Simulation summary

According to r²SCAN+rVV10, LaGeP2 (space group #12) has a density of 5.20 g/cm³, an energy above competing phases of 84 meV/atom, a cohesive energy of 4.73 eV/atom and a states at Fermi level of 0.11 per eV per atom.